Compound; Functional; Separation between the metal and substrate slabs [Å]
interface between CuAu(101) and TiO2(110) (brookite type); r2SCAN+rVV10; 2.03
interface between Cu(111) and valentinite-structured Sb2O3(100); r2SCAN+rVV10; 2.32
interface between Cr(110) and rhombohedral oxyfluoride-structured YOF(0001); r2SCAN+rVV10; 1.84
interface between Tl(0001) and trigonal boria-structured B2O3(01−11); r2SCAN+rVV10; 2.89
Ni(111) on Mg2SiO4(100) (olivine structure); r2SCAN+rVV10; 2.19
Pt(111) on TiO2(101) (rutile structure); r2SCAN+rVV10; 1.97
interface between Au(111) and GeO2(100) (rutile type); r2SCAN+rVV10; 2.64
Pt(001) on Li2SiO3(100) (lithium metasilicate structure); r2SCAN+rVV10; 2.26
interface between Bi(0001) and Ga2O3(100) (β-gallia type); r2SCAN+rVV10; 3.01
interface between Mo(110) and rock salt-structured BaO(001); r2SCAN+rVV10; 2.43
interface between CuAu(101) and wolframite-structured InTaO4(−111); r2SCAN+rVV10; 1.79
interface between Ga(010) and rhombohedral oxyfluoride-structured YOF(0001); r2SCAN+rVV10; 2.11
interface between Ir(111) and Ti-terminated orthorhombic perovskite-structured CaTiO3(010); r2SCAN+rVV10; 2.08
interface between Ag(111) and monoclinic tungsten trioxide-structured WO3(010); r2SCAN+rVV10; 1.76
CoAl(110) on YF3(010) (β-YF3 structure); r2SCAN+rVV10; 2.48
Ru(0001) on Ta2O5(110) (B-type pentoxide structure); r2SCAN+rVV10; 2.11